DFT (r2SCAN) gives the (116)/[1-10] STGB in C11b WSi2 a closest Si-Si approach of 2.44 angstrom, a nearest-neighbor Si-W distance (shortest) of 2.50 angstrom and a closest W-W approach of 2.70 angstrom.